HSE06 run on In₂PAs (space group #8), phosphorus-site carbon (CP) (site 1 of 4), substitution level 1/8 (remark: doubtful: it includes the strain energy of another functional's geometry) finished: energy of substitution = 3.8 eV